First-principles data

BiSbTe$_3$ (Pmn2$_1$), isolated sheet, 1 layer; vdW-DF-cx; ionisation energy: 5.10 eV
(001) AuAsTe surface (C2/m), 6.6 Å film; mTASK; ionisation energy: 4.58 eV
TiSnPtS$_6$ (R3), isolated sheet, 1 layer; r²SCAN+rVV10 (remark: doubtful); ionisation energy: 6.81 eV
PdSeO$_3$, neutral Pd on the Se site (Pd$_\text{Se}$) in a sheet, 40-atom cell; HSE06 (remark: doubtful); ionisation energy: 6.18 eV
Bi2Si2O7 (C2/m), (110) surface, 16.7 Å film; SG4; ionisation energy: 6.08 eV
(11$\bar{2}$0) CaMg$_5$As$_4$ surface (P$\bar{3}$m1), 4.3 Å film; SG4; ionisation energy: 4.42 eV
(100) CaHOF surface (Pmn2$_1$), 7.0 Å film; HSE06; ionisation energy: 7.22 eV
(100) CaLa$_2$ThN$_4$ surface (I4/mmm), 12.8 Å film; HSEsol; ionisation energy: 3.31 eV